First-principles data

| formula | system | functional | remark | result |
|---|---|---|---|---|
| RhCl(CO)₂ on Cl/Rh(211) at an Cl precoverage of 5.6 atoms/nm² | surface cell area 1.07 nm² | optB88-vdW//rev-vdW-DF2 | the same calculation in rev-vdW-DF2 missed its lab check on clean surfaces; the layer rearranges into a higher form than its reference, and a lower one may exist | adsorption energy ΔE_ads (exothermic negative) -3.07 eV |
| atomically adsorbed iodine on PF₃-covered NiSi₂(111) (Si-terminated, initial PF₃ coverage 1.7/nm²) | surface cell area 1.15 nm² | r2SCAN+rVV10//rev-vdW-DF2 | the same calculation in rev-vdW-DF2 missed its lab check on clean surfaces; an adsorbed state may be short-lived | adsorption energy ΔE_ads (exothermic negative) -2.68 eV; weakening of adsorption relative to the clean surface (positive if weaker) -0.09 eV |
| CO2 adsorbed on Si-terminated tetragonal MoSi2(112) precovered with 12.1 O per nm² | 1.24 nm² cell | RPBE//rev-vdW-DF2 | the same calculation in rev-vdW-DF2 missed its lab check on clean surfaces; the surface itself rearranges; the layer rearranges into a higher form than its reference, and a lower one may exist; the layer has a lower arrangement that the search missed; may include a further rebuilding of the surface | adsorption energy ΔE_ads (exothermic negative) 0.45 eV; weakening of adsorption relative to the clean surface (positive if weaker) 0.56 eV |
| NH₃ on Mo(321) with 3.6 preadsorbed N(CH₃)₂ per nm² | surface cell area 1.11 nm² | r2SCAN+rVV10//rev-vdW-DF2 | the same calculation in rev-vdW-DF2 missed its lab check on clean surfaces | adsorption energy ΔE_ads (exothermic negative) -0.80 eV; weakening of adsorption relative to the clean surface (positive if weaker) 0.50 eV |
| Ir(acac)(CO)2 adsorbed on Ir(111) precovered with 5.0 C2H5 per nm² | 1.61 nm² cell, acac: acetylacetonate | r2SCAN+rVV10//rev-vdW-DF2 | the same calculation in rev-vdW-DF2 missed its lab check on clean surfaces | adsorption energy ΔE_ads (exothermic negative) -2.03 eV; weakening of adsorption relative to the clean surface (positive if weaker) 1.53 eV |
| SiMe2(NMe2)2 adsorbed on amorphous HfO2 with 6.7 F per nm² | molecularly adsorbed at 0.84 per nm² | HSE06-D3//r2SCAN+rVV10 | not checked against measurements; one small patch, and a learned potential made the glass; the surface is metastable, as it has a lower form | adsorbate binding energy Eb (more negative = stronger binding) -1.96 eV |
| HNMe2 adsorbed on GaN(0001), with H on three in four of the top Ga atoms | molecularly adsorbed at 0.95 per nm² | r2SCAN+rVV10 | not checked against measurements; the slab has an unscreened polarization field; a bond of the surface opens | adsorbate binding energy Eb (more negative = stronger binding) -1.84 eV |
| Co(Me-amd)2 adsorbed on Co/Si-terminated CoSi(100) precovered with 10.2 H per nm² | 1.56 nm² cell, Me-amd: N,N'-dimethylacetamidinate | RPBE//rev-vdW-DF2 | the same calculation in rev-vdW-DF2 missed its lab check on clean surfaces | adsorption energy ΔE_ads (exothermic negative) -0.52 eV; weakening of adsorption relative to the clean surface (positive if weaker) 1.91 eV |
| ZrCl₄ on AlN(101̄0) with each top-layer Al capped by one F and each top-layer N by one H | molecularly adsorbed at 1.08 per nm² | RPBE-D3//r2SCAN+rVV10 | not checked against measurements | adsorbate binding energy Eb (more negative = stronger binding) -1.00 eV |
| HN(CH₃)₂ on Al-terminated Ni₂Al₃(101̄1) | - | optB88-vdW//rev-vdW-DF2 | the same calculation in rev-vdW-DF2 missed its lab check | adsorption energy ΔE_ads (exothermic negative) -1.37 eV; formation energy taking CH₄(g), NH₃(g) and H₂(g) as reference states 0.51 eV |
| Ti(C₆H₆)₂/C54-TiSi₂(111) (Si termination, I precoverage 5.5 nm⁻²) | surface cell area 1.82 nm² | RPBE//rev-vdW-DF2 | the same calculation in rev-vdW-DF2 missed its lab check on clean surfaces | adsorption energy ΔE_ads (exothermic negative) 0.21 eV |
| CH3 adsorbed on Ru(0001) precovered with 5.9 C2H5 per nm² | 1.02 nm² cell | RPBE//rev-vdW-DF2 | the same calculation in rev-vdW-DF2 missed its lab check on clean surfaces | adsorption energy ΔE_ads (exothermic negative) -0.99 eV; weakening of adsorption relative to the clean surface (positive if weaker) 0.79 eV |